Relaxed structures from a DFT study of Pb on Ga's site in Ga7AlAs8 (F-43m)

They can include metastable forms and reference structures, such as a clean host or a free molecule. Learned potentials proposed many of the starting structures, and made any amorphous part.

A periodic cell (Al8As64Ga55Pb, charge -1), relaxed in r2SCAN:
128
Lattice="-11.3396 0 11.3396 0 11.3396 11.3396 -11.3396 11.3396 0" pbc="T T T"
As -4.303 4.288 1.425
As -7.056 7.04 1.431
As -1.6 1.769 1.609
As -9.586 9.729 1.584
Ga -2.84 5.663 2.843
Ga -5.672 8.502 2.843
Ga -2.874 0.107 2.88
Ga -5.684 2.843 2.85
Ga -8.499 5.651 2.851
Ga -11.235 8.461 2.875
As -12.719 9.957 4.197
As -9.915 12.773 4.239
As -4.322 1.431 4.325
As -7.095 4.242 4.281
As -1.421 4.288 4.305
As -9.906 7.02 4.323
As -4.255 7.084 4.26
As -7.055 9.92 4.301
Ga -14.135 8.539 5.629
Ga -5.723 0.003 5.725
Ga -8.515 2.822 5.701
Ga -2.847 2.843 5.687
Ga -11.336 5.621 5.724
Al -5.675 5.672 5.678
Ga -0.003 5.675 5.67
Ga -8.498 8.497 5.687
Ga -2.84 8.502 5.679
Al -11.332 11.357 5.654
As -9.945 4.193 7.146
As -4.276 4.243 7.097
As -1.426 7.04 7.06
As -12.751 7.104 7.076
As -7.101 7.067 7.103
As -15.569 9.93 7.069
As -9.924 9.933 7.078
As -4.301 9.921 7.058
As -12.751 12.762 7.085
As -7.08 12.77 7.084
As -9.913 15.599 7.077
As -7.148 1.391 7.154
Ga -5.696 2.823 8.518
Ga -8.515 5.639 8.52
Ga -14.163 5.683 8.495
Ga -16.987 8.515 8.488
Ga -11.329 8.511 8.504
Ga -5.685 8.497 8.502
Ga -14.167 11.347 8.505
Ga -8.496 11.341 8.498
Ga -11.333 14.184 8.498
Ga -14.188 16.991 8.502
Ga -8.599 0.006 8.602
Ga -11.318 2.741 8.605
As -1.581 9.723 9.586
As -7.144 4.19 9.949
As -12.75 4.271 9.912
As -4.322 7.018 9.91
As -15.589 7.089 9.919
As -9.92 7.087 9.924
As -18.399 9.924 9.906
As -12.755 9.922 9.927
As -7.077 9.932 9.926
As -15.589 12.758 9.924
As -9.914 12.762 9.918
As -4.235 12.772 9.92
As -12.743 15.602 9.924
As -7.074 15.598 9.916
As -9.902 18.437 9.906
As -10.093 1.236 10.099
Ga -2.873 8.459 11.238
Ga -8.602 2.742 11.326
Ga -14.231 2.944 11.328
Ga -5.723 5.62 11.34
Ga -17.007 5.676 11.345
Al -11.344 5.675 11.344
Ga -19.731 8.443 11.316
Ga -14.176 8.504 11.348
Ga -8.501 8.511 11.333
Al -17.01 11.343 11.344
Ga -11.334 11.345 11.337
Al -5.653 11.356 11.334
Ga -14.164 14.179 11.332
Ga -8.495 14.184 11.338
Al -11.327 17.035 11.329
Pb -11.883 22.146 11.882
As -4.191 9.959 12.721
As -9.922 15.603 12.746
As -12.728 18.477 12.731
As -9.909 4.277 12.753
As -12.76 7.083 12.764
As -7.071 7.107 12.755
As -15.599 9.924 12.758
As -9.923 9.922 12.759
As -18.41 12.773 12.758
As -12.754 12.756 12.759
As -7.082 12.761 12.755
As -15.574 15.606 12.751
Ga -5.622 8.541 14.138
Ga -14.144 17.045 14.148
Ga -11.321 2.947 14.234
Ga -8.489 5.684 14.168
Ga -11.344 8.504 14.18
Ga -14.172 11.333 14.177
Ga -8.502 11.347 14.172
Ga -19.754 11.358 14.229
Ga -16.994 14.19 14.168
Ga -11.328 14.179 14.17
As -9.916 7.088 15.593
As -12.755 9.922 15.604
As -7.065 9.928 15.572
As -15.588 12.76 15.59
As -9.921 12.757 15.594
As -18.409 15.608 15.591
As -12.749 15.604 15.579
As -15.568 18.45 15.573
Ga -8.484 8.514 16.991
Ga -17.008 11.348 17.009
Al -11.343 11.343 17.014
Ga -19.837 14.183 16.999
Ga -14.166 14.188 16.999
Al -16.99 17.033 16.994
As -9.903 9.924 18.4
As -12.756 12.772 18.417
As -15.587 15.608 18.413
As -18.413 18.433 18.418
Ga -11.31 8.443 19.734
Ga -14.226 11.355 19.759
Ga -16.994 14.182 19.841
Ga -19.833 17.012 19.837

A periodic cell (Al4As32Ga27Pb, charge -1), relaxed in r2SCAN with forces of up to 0.24 eV/Å left:
64
Lattice="0 11.3396 0 -11.3396 0 0 0 0 11.3396" pbc="T T T"
Ga -2.83 2.898 0.007
Ga -8.408 8.482 0.006
As -7.053 1.412 1.389
As -9.896 4.248 1.393
As -4.255 4.276 1.409
As -7.034 7.055 1.412
As -1.369 7.102 1.391
As -4.197 9.935 1.387
As -1.469 1.561 1.49
As -9.741 9.837 1.495
Ga -8.441 0.003 2.839
Ga -2.83 0.055 2.839
Ga -5.644 2.831 2.818
Ga -11.301 2.855 2.842
Ga -8.48 5.662 2.818
Ga -2.812 5.693 2.806
Ga -11.257 8.482 2.839
Ga -5.609 8.499 2.801
As -9.892 1.407 4.242
As -7.064 4.244 4.234
As -1.409 4.243 4.209
As -4.219 7.089 4.249
As -7.062 9.892 4.207
As -1.384 9.927 4.208
As -4.284 1.4 4.266
As -9.907 7.029 4.261
Ga -2.828 2.83 5.627
Ga -0.002 5.593 5.637
Al -5.647 5.661 5.646
Ga -8.474 8.478 5.626
Al -11.32 11.324 5.644
Ga -5.719 11.296 5.64
Ga -8.479 2.83 5.66
Ga -2.784 8.513 5.658
As -1.389 1.429 7.043
As -1.376 7.021 7.014
As -9.877 9.914 7.04
As -4.274 9.932 7.01
As -7.071 1.408 7.064
As -9.898 4.239 7.066
As -4.235 4.241 7.058
As -7.06 7.078 7.062
Ga -2.882 0.059 8.409
Ga -11.25 8.421 8.404
Ga -8.488 0.005 8.488
Ga -11.294 2.818 8.491
Ga -5.651 2.827 8.479
Ga -8.483 5.664 8.48
Ga -2.823 5.67 8.478
Ga -5.622 8.49 8.477
As -1.963 9.342 9.25
As -9.939 1.362 9.904
As -4.223 1.442 9.923
As -7.121 4.19 9.889
As -1.389 4.256 9.892
As -4.318 6.985 9.925
As -9.867 7.087 9.927
As -7.045 9.916 9.89
Pb -0.373 10.925 11.229
Ga -8.532 2.775 11.312
Ga -5.725 5.589 11.317
Al -11.313 5.664 11.312
Ga -2.869 8.428 11.31
Al -5.637 11.33 11.312

A periodic cell (Al4As32Ga27Pb, charge +1), relaxed in HSE06 with forces of up to 0.14 eV/Å left:
64
Lattice="0 11.3396 0 -11.3396 0 0 0 0 11.3396" pbc="T T T"
Ga -8.45 2.877 0.016
Ga -2.862 8.465 0.027
As -7.075 1.408 1.408
As -9.917 4.252 1.411
As -4.26 4.256 1.412
As -7.069 7.067 1.414
As -1.416 7.067 1.415
As -4.26 9.91 1.417
As -1.513 1.501 1.513
As -9.823 9.812 1.512
Ga -5.664 2.83 2.829
Ga -8.496 5.664 2.831
Ga -2.837 5.658 2.836
Ga -5.665 8.487 2.839
Ga -8.465 0.015 2.866
Ga -11.312 2.862 2.866
Ga -0.028 8.464 2.862
Ga -2.864 11.299 2.863
As -7.077 4.248 4.242
As -9.923 1.405 4.258
As -4.253 1.413 4.252
As -1.413 4.256 4.259
As -9.913 7.076 4.252
As -4.253 7.068 4.253
As -7.071 9.914 4.256
As -1.417 9.909 4.26
Ga -8.494 2.832 5.652
Ga -2.83 2.829 5.663
Ga -11.332 5.667 5.658
Al -5.67 5.658 5.669
Ga -8.495 8.497 5.663
Ga -2.84 8.487 5.665
Al -11.338 11.328 5.665
Ga -5.659 11.331 5.659
As -7.06 1.423 7.059
As -1.409 1.408 7.075
As -4.243 4.249 7.076
As -9.904 4.264 7.06
As -7.079 7.083 7.079
As -1.414 7.067 7.068
As -9.919 9.916 7.074
As -4.257 9.914 7.071
Ga -0.017 2.877 8.449
Ga -8.448 11.309 8.447
Ga -2.866 0.015 8.465
Ga -5.652 2.832 8.493
Ga -8.495 5.671 8.494
Ga -2.832 5.664 8.495
Ga -11.312 8.458 8.463
Ga -5.664 8.497 8.494
As -9.785 1.538 9.784
As -1.512 9.814 9.824
As -4.258 1.405 9.922
As -7.06 4.264 9.904
As -1.411 4.252 9.916
As -9.922 7.067 9.921
As -4.252 7.076 9.912
As -7.075 9.916 9.918
Pb -11.31 0.014 11.31
Ga -2.866 2.862 11.311
Al -11.338 5.658 11.338
Ga -5.659 5.668 11.332
Ga -8.463 8.457 11.311
Al -5.666 11.327 11.337

A periodic cell (Al4As32Ga27Pb, net moment 1 μB), relaxed in HSE06:
64
Lattice="0 11.3396 0 -11.3396 0 0 0 0 11.3396" pbc="T T T"
Ga -8.471 2.86 0.005
Pb -0.018 11.314 0.017
As -7.073 1.415 1.413
As -9.917 4.258 1.412
As -4.264 4.27 1.41
As -7.064 7.07 1.41
As -1.411 7.084 1.406
As -4.247 9.92 1.405
As -1.553 1.581 1.549
As -9.752 9.781 1.547
Ga -5.66 2.834 2.831
Ga -8.498 5.672 2.83
Ga -2.833 5.672 2.828
Ga -5.659 8.5 2.827
Ga -8.456 0.007 2.871
Ga -11.326 2.877 2.871
Ga -11.335 8.469 2.856
Ga -2.863 11.335 2.856
As -7.084 4.247 4.245
As -4.256 7.076 4.25
As -1.411 9.921 4.24
As -9.928 1.405 4.254
As -4.27 1.407 4.265
As -1.414 4.27 4.259
As -9.925 7.061 4.264
As -7.063 9.917 4.258
Ga -8.503 2.828 5.659
Ga -2.837 2.835 5.655
Al -5.672 5.66 5.667
Ga -0.003 5.658 5.67
Ga -8.497 8.494 5.654
Ga -2.833 8.5 5.652
Ga -5.675 11.33 5.669
Al -0.002 11.328 5.665
As -7.075 1.414 7.069
As -1.418 1.415 7.067
As -4.251 4.248 7.08
As -9.917 4.257 7.067
As -7.085 7.08 7.08
As -1.415 7.071 7.057
As -9.916 9.911 7.068
As -4.263 9.917 7.057
Ga -2.876 0.007 8.45
Ga -5.667 2.828 8.497
Ga -0.011 2.86 8.465
Ga -8.503 5.664 8.497
Ga -2.835 5.672 8.492
Ga -11.325 8.455 8.452
Ga -5.659 8.495 8.492
Ga -8.472 11.319 8.466
As -1.551 9.781 9.746
As -9.794 1.538 9.788
As -4.26 1.406 9.922
As -7.073 4.258 9.912
As -1.42 4.257 9.912
As -9.925 7.071 9.921
As -4.269 7.061 9.919
As -7.073 9.911 9.91
Ga -2.878 2.876 11.321
Ga -5.676 5.658 11.338
Al -0.003 5.659 11.336
Ga -8.457 8.456 11.321
Ga -2.861 8.469 11.33
Al -5.672 11.328 11.336

A periodic cell (Al4As32Ga27Pb, charge -1), relaxed in HSE06 with forces of up to 0.13 eV/Å left:
64
Lattice="0 11.3396 0 -11.3396 0 0 0 0 11.3396" pbc="T T T"
Al -5.711 0.008 0.005
Ga -8.485 2.9 0.044
Ga -2.897 2.853 0.032
Al -0.04 5.675 0.007
Ga -8.532 8.487 0.035
As -7.121 1.414 1.443
As -9.969 4.266 1.441
As -4.296 4.29 1.418
As -7.092 7.084 1.417
As -1.447 7.113 1.413
As -4.279 9.937 1.412
As -1.492 1.485 1.46
As -9.904 9.898 1.455
Ga -2.858 0.024 2.82
Ga -5.702 2.851 2.834
Ga -8.534 5.684 2.835
Ga -2.865 5.688 2.83
Ga -5.698 8.518 2.832
Ga -0.019 8.531 2.822
Ga -0.066 2.856 2.864
Ga -8.532 11.318 2.864
As -4.264 1.442 4.228
As -9.944 7.122 4.231
As -1.448 9.939 4.239
As -9.966 1.421 4.261
As -7.128 4.258 4.256
As -1.455 4.291 4.264
As -4.29 7.094 4.258
As -7.091 9.934 4.266
Ga -5.658 0.019 5.628
Ga -0.029 5.726 5.626
Al -0.04 0.005 5.677
Ga -8.547 2.841 5.69
Ga -2.873 2.851 5.668
Al -5.711 5.675 5.674
Ga -8.533 8.516 5.668
Ga -2.865 8.52 5.664
As -7.064 1.396 7.028
As -9.993 4.323 7.03
As -1.476 1.416 7.084
As -4.295 4.26 7.093
As -7.125 7.093 7.092
As -1.456 7.086 7.062
As -9.97 9.909 7.085
As -4.296 9.932 7.062
Ga -5.727 2.839 8.511
Ga -0.081 2.9 8.453
Ga -8.547 5.663 8.51
Ga -2.873 5.682 8.503
Ga -5.703 8.518 8.501
Ga -0.067 8.487 8.496
Ga -8.484 11.304 8.451
Ga -2.897 11.321 8.498
As -9.288 2.095 9.254
As -4.295 1.422 9.931
As -1.477 4.267 9.937
As -9.966 7.091 9.932
As -4.264 7.125 9.908
As -7.121 9.908 9.941
As -1.49 9.895 9.865
As -7.065 4.324 9.954
Pb -11.048 0.347 11.008
Ga -5.658 5.724 11.33
Ga -2.856 8.53 11.325

A periodic cell (Al4As32Ga27Pb, charge +1), relaxed in DD-RSH-CAM with forces of up to 0.15 eV/Å left:
64
Lattice="0 11.3396 0 -11.3396 0 0 0 0 11.3396" pbc="T T T"
Ga -8.45 2.877 0.017
Al 0 5.657 -0.001
Ga -2.862 8.464 0.028
As -7.073 1.406 1.406
As -9.919 4.254 1.408
As -4.259 4.255 1.412
As -7.07 7.068 1.413
As -1.413 7.064 1.412
As -4.262 9.912 1.414
As -1.512 1.497 1.511
As -9.827 9.814 1.51
Ga -5.664 2.829 2.829
Ga -8.496 5.664 2.831
Ga -2.837 5.658 2.836
Ga -5.665 8.487 2.839
Ga -8.467 0.015 2.864
Ga -11.312 2.861 2.864
Ga -0.029 8.464 2.862
Ga -2.864 11.298 2.863
As -7.075 4.251 4.244
As -9.926 1.401 4.26
As -4.253 1.413 4.252
As -1.412 4.255 4.259
As -9.912 7.077 4.252
As -4.256 7.065 4.256
As -7.071 9.914 4.255
As -1.415 9.912 4.262
Ga -8.494 2.831 5.652
Ga -2.83 2.829 5.662
Ga -11.332 5.667 5.658
Al -5.671 5.657 5.67
Ga -8.495 8.497 5.663
Ga -2.84 8.487 5.666
Ga -5.659 11.331 5.659
Al 0.001 11.327 5.666
As -7.06 1.424 7.06
As -1.407 1.406 7.072
As -9.903 4.264 7.06
As -4.244 4.251 7.074
As -7.077 7.081 7.076
As -1.413 7.068 7.069
As -9.921 9.919 7.072
As -4.256 9.914 7.072
Ga -0.018 2.877 8.449
Ga -8.448 11.308 8.447
Ga -2.864 0.015 8.467
Ga -5.652 2.832 8.494
Ga -8.495 5.671 8.495
Ga -2.832 5.665 8.495
Ga -11.311 8.46 8.465
Ga -5.664 8.497 8.495
As -9.783 1.54 9.783
As -1.51 9.815 9.828
As -4.261 1.401 9.926
As -7.06 4.264 9.903
As -1.409 4.254 9.918
As -9.926 7.064 9.925
As -4.252 7.077 9.912
As -7.073 9.918 9.92
Pb -11.306 0.017 11.306
Ga -2.865 2.861 11.311
Ga -5.659 5.668 11.332
Ga -8.465 8.459 11.31
Al -5.667 11.327 11.338

A periodic cell (Al4As32Ga27Pb, net moment 1 μB), relaxed in DD-RSH-CAM with forces of up to 0.10 eV/Å left:
64
Lattice="0 11.3396 0 -11.3396 0 0 0 0 11.3396" pbc="T T T"
Ga -8.473 2.858 0.006
Pb -0.019 11.314 0.018
As -7.07 1.414 1.41
As -9.918 4.261 1.409
As -4.263 4.269 1.41
As -7.065 7.071 1.41
As -1.409 7.082 1.403
As -4.248 9.923 1.402
As -1.55 1.58 1.545
As -9.754 9.784 1.544
Ga -5.659 2.833 2.831
Ga -8.499 5.673 2.831
Ga -2.832 5.671 2.827
Ga -5.66 8.501 2.827
Ga -8.456 0.009 2.869
Ga -11.323 2.877 2.87
Ga -11.336 8.47 2.854
Ga -2.861 11.335 2.854
As -7.082 4.25 4.246
As -1.408 9.923 4.241
As -9.931 1.401 4.256
As -4.269 1.406 4.264
As -1.414 4.268 4.258
As -9.926 7.062 4.263
As -4.259 7.073 4.253
As -7.064 9.917 4.257
Ga -8.503 2.828 5.66
Ga -2.837 2.834 5.653
Al -5.673 5.659 5.667
Ga -0.003 5.658 5.671
Ga -8.498 8.494 5.653
Ga -2.832 8.501 5.654
Ga -5.676 11.329 5.67
Al -0.004 11.327 5.666
As -7.076 1.415 7.07
As -1.415 1.413 7.064
As -4.252 4.25 7.078
As -9.916 4.255 7.069
As -7.082 7.079 7.077
As -1.415 7.072 7.059
As -9.918 9.915 7.065
As -4.262 9.917 7.059
Ga -2.875 0.009 8.451
Ga -5.667 2.828 8.498
Ga -0.013 2.858 8.467
Ga -8.503 5.664 8.497
Ga -2.836 5.673 8.493
Ga -11.323 8.457 8.453
Ga -5.657 8.494 8.493
Ga -8.473 11.317 8.468
As -1.548 9.784 9.748
As -9.798 1.533 9.792
As -4.262 1.402 9.925
As -7.075 4.257 9.912
As -1.417 4.26 9.913
As -9.929 7.068 9.925
As -4.269 7.062 9.921
As -7.07 9.914 9.912
Ga -2.876 2.876 11.319
Ga -5.676 5.658 11.338
Al -0.004 5.658 11.337
Ga -8.458 8.457 11.318
Ga -2.86 8.471 11.331
Al -5.673 11.327 11.337

A periodic cell (Al4As32Ga27Pb, charge -1), relaxed in DD-RSH-CAM:
64
Lattice="0 11.3396 0 -11.3396 0 0 0 0 11.3396" pbc="T T T"
Al -5.716 0.007 0.004
Ga -8.48 2.907 0.044
Ga -2.902 2.854 0.033
Al -0.04 5.67 0.004
Ga -8.532 8.484 0.033
As -7.12 1.413 1.44
As -9.973 4.265 1.44
As -4.3 4.29 1.425
As -7.096 7.086 1.425
As -1.443 7.103 1.409
As -4.284 9.942 1.409
As -1.493 1.484 1.459
As -9.903 9.895 1.457
Ga -2.857 0.02 2.823
Ga -5.707 2.852 2.838
Ga -8.534 5.678 2.838
Ga -2.868 5.69 2.832
Ga -5.696 8.517 2.833
Ga -0.026 8.53 2.822
Ga -0.067 2.855 2.868
Ga -8.531 11.319 2.867
As -4.259 1.447 4.224
As -9.94 7.127 4.224
As -1.444 9.942 4.25
As -9.968 1.418 4.266
As -7.126 4.26 4.266
As -1.461 4.292 4.264
As -4.297 7.088 4.263
As -7.095 9.926 4.264
Ga -5.652 0.014 5.618
Ga -0.032 5.734 5.618
Al -0.04 0.007 5.681
Ga -8.547 2.839 5.695
Ga -2.873 2.852 5.671
Al -5.712 5.674 5.678
Ga -8.533 8.513 5.671
Ga -2.868 8.518 5.663
As -7.055 1.393 7.021
As -9.992 4.332 7.021
As -1.475 1.414 7.086
As -4.301 4.26 7.092
As -7.126 7.086 7.091
As -1.461 7.086 7.062
As -9.973 9.911 7.085
As -4.3 9.926 7.062
Ga -0.079 2.907 8.446
Ga -8.48 11.306 8.446
Ga -5.73 2.838 8.512
Ga -8.547 5.658 8.512
Ga -2.874 5.679 8.5
Ga -5.706 8.513 8.5
Ga -0.067 8.484 8.496
Ga -2.902 11.32 8.497
As -9.267 2.118 9.233
As -4.3 1.418 9.934
As -1.476 4.265 9.939
As -9.969 7.086 9.934
As -4.258 7.128 9.905
As -7.121 9.91 9.939
As -1.492 9.894 9.867
As -7.055 4.331 9.956
Pb -11.035 0.353 10.998
Ga -5.652 5.734 11.336
Ga -2.856 8.53 11.331
